DFT results

Ga-Zn-O in the amorphous phase (Ga:Zn at. ratio 1:1), O atom (bonded to 2 Ga and 1 Zn; 3.11 Å from the defect) at interstitial H (charge +1; as a hydroxyl; nearest metals Zn at 2.4 Å, Zn at 2.4 Å, Zn at 2.6 Å, Ga at 2.7 Å and Zn at 2.7 Å) by HSE06 on r2SCAN geometries (remark: such values missed their lab check; a learned potential made the glass; includes a lasting rearrangement of the glass; the sign means little, as η is near 1) → ¹⁷O quadrupolar coupling constant C_Q 5.65 MHz